Calculated properties

1. Pca2_1 ZrO₂ (111) slab in vacuum (6 cation layers), polar axis c, with 1 × (OH⁻ added on the positive face and H⁺ added on the negative face), doped with 1 Ti for Zr per 46 Å² cell, dopants in the middle layers: one-shot HSE06 on r2SCAN+rVV10 orbitals and geometries (remark: not checked against measurements) solution energy (taking up rutile TiO2 and giving off monoclinic ZrO2) 0.480 eV per Ti